{"compound": "bare (0001) surface of α-Al2O3", "system": "surface Al atom (bonded to 3 O, and to N of the adsorbate; 0.4 Å above the adsorbate-free surface's top heavy atom) beside intact adsorbed SiH3(NiPr2), coverage 0.73 per nm²", "method": "HSE06 ΔSCF on r²SCAN+rVV10 geometries", "remark": "its lab check passed, but had no case like this; at best metastable, as a reacted form is lower", "binding energy offset of the aluminum 2p3/2 photoemission peak from the substrate's own peak [eV]": -0.39}